Computed values

rhombohedral ZrSiC2 [R3m, No. 160]; DFT-PBEsol; mean electron mass: 0.49 m_e
rhombohedral AgIrS2 [R3m, No. 160]; DFT-r2SCAN; mean electron mass: 0.25 m_e
triclinic BeCdGeS3O [P1, No. 1]; DFT-HSE06; mean electron mass: 0.26 m_e
trigonal Cs3NaW2O8 [P-3m1, No. 164]; MGGAC (remark: doubtful); mean electron mass: 4.72 m_e
monoclinic Li2CdGeSe2Te2 [C2, No. 5]; DFT-PBEsol; mean electron mass: 0.15 m_e
Ca2PdO4 [Cmmm]; WC; mean electron mass: 1.44 m_e
rhombohedral MgHgS2 [R-3m, No. 166]; DFT-r2SCAN; mean electron mass: 0.29 m_e
rhombohedral MgCdSeTe [R3m, No. 160]; DFT-r2SCAN; mean electron mass: 0.16 m_e
rhombohedral KAg2SbCl6 [R-3, No. 148]; DFT-r2SCAN; mean electron mass: 1.04 m_e
Al4P2AsSb [Amm2]; DFT-PBEsol; mean electron mass: 0.28 m_e
rhombohedral Li4BaSb2 [R-3m, No. 166]; SCAN+rVV10; mean electron mass: 0.40 m_e
monoclinic NaLiCs2S2 [C2/m, No. 12]; PBEsol+D3(BJ); mean electron mass: 0.31 m_e
tetragonal AgBS2 [I-42d, No. 122]; LAK; mean electron mass: 0.41 m_e
tetragonal MgAg2SiS4 [I-42m, No. 121]; r2SCAN+D3(BJ); mean electron mass: 0.26 m_e
monoclinic BaAg2SiTeS2Se [Cm, No. 8]; BLYP (remark: doubtful: this method may have relaxed the cell to another structure than the given one); mean electron mass: 0.18 m_e
cubic Ba4Te3O [Pm-3m, No. 221]; DFT-r2SCAN; mean electron mass: 0.39 m_e
cubic Ag3VTe4 [P-43m, No. 215]; HISS; mean electron mass: 1.04 m_e
orthorhombic TiSi3C4 [Amm2, No. 38]; GFN1-xTB (tight binding); mean electron mass: 2.41 m_e
orthorhombic Na2Pd3Se4 [Fmmm, No. 69]; HISS; mean electron mass: 0.37 m_e
SrCaZnN2 [I4mm]; MS1; mean electron mass: 0.37 m_e
Al4PAs3 [P-4m2]; PBEsol+SOC; mean electron mass: 0.30 m_e
monoclinic WMo2S5Te [Cm, No. 8]; r2SCAN+D3(BJ); mean electron mass: 0.64 m_e
tetragonal MnZn3Te4 [P-42m, No. 111]; DFT-PBEsol; mean electron mass: 0.79 m_e
triclinic As4S3O [P1, No. 1]; r2SCAN+D3(BJ); mean electron mass: 0.49 m_e